DFT-PBEsol predicts that the indium aluminum carbide InAl2C in #166 has a ΔEf of 0.03 eV/atom.
PET-OMat-S (machine-learned potential) predicts that Al3N2P2Sb in #156 has a ΔEf of -0.41 eV/atom.